{"formula": "α-cristobalite SiO₂(101) with a single-silanol density of 4.9 nm⁻²", "case": "reaction Si-O-H* + Zr(NMe2)4 → Si-O-Zr(NMe2)3* + HNMe2 (next cycle's ligand exchange; following O-H* + SiCl4 → O-SiCl3* + HCl and then O-SiCl3* + H2O → O-SiCl2(OH)* + HCl and then O-SiCl2(OH)* + H2O → O-SiCl(OH)2* + HCl and then O-SiCl(OH)2* + H2O → O-Si(OH)3* + HCl; the grafted Si is bonded to one O of the surface), in-plane supercell area of 1.63 nm²", "xc": "r2SCAN+rVV10", "remark": "not checked against measurements", "initial-state adsorption energy ΔE_ads (negative if energetically favourable) [eV]": -1.63, "ΔE from infinitely separated reactants to infinitely separated products [eV]": -1.37, "E_rxn at the preferred site among those considered (non-interacting reactants to non-interacting products) [eV]": -1.64, "energy change on going from infinitely separated reactants to surface-bound products, before any desorb [eV]": -2.10, "ΔE_des (gaseous product) [eV]": 0.73}